Computed values

Ru2MoHf3 [No. 123]; DFT (PBEsol); cell volume per atom 17 Å3/atom
MoNbO4 [No. 119], neutral Nb-site vacancy, periodic cell with 30 atoms; WC; density of states within about 0.4 eV of the Fermi energy 0.398 states/eV per atom
Pd2US4 [No. 15], P-for-S substitution, 1 in every 16 substituted; DFT-LDA (remark: doubtful: the cells may differ in a second way, such as a distortion that only some of them made, so their differences needn't come from the stated change); total magnetization of the cell 6.998 Bohr magnetons
PdRb2Cl3I [No. 38]; PBE0 (remark: doubtful); theoretical largest energy gap near the Fermi level 3.032 eV
In2CaSr2As4 (110) surface [No. 12], 8.1 Å thick film; DFT (PBEsol); E_surf 0.7 J/m^2
Zn3Mg2STe4 (11-20) surface [No. 160], 8.6 Å thick film; DFT-LDA; theoretical minimum direct band gap 2.169 eV
V2Se3 [Cm]; r2SCAN meta-GGA (remark: doubtful: a missing or small moment may come from starting with too little spin, or none); theoretical minimum direct band gap 0.355 eV
In2Ir3Zr2 [No. 166]; HSE06 hybrid DFT; density of states within about 0.4 eV of the Fermi energy 0.229 states/eV per atom
AcOBr (100) surface [No. 129], 6.4 Å thick film; HSE12; ionization potential 6.1 eV
AlZr5Sb3 [No. 193], neutral antisite Sb on the Al sublattice, periodic cell with 36 atoms; HSEsol; density of states within about 0.4 eV of the Fermi energy 0.379 states/eV per atom
Mg2GeO4 (001) surface [No. 70], 5.4 Å thick film; vdW-DF2; EA 4.2 eV
SnTiZr (100) surface [No. 139], 5.9 Å thick film; DFT (PBEsol) (remark: doubtful); maximum local spin moment 1.004 Bohr magnetons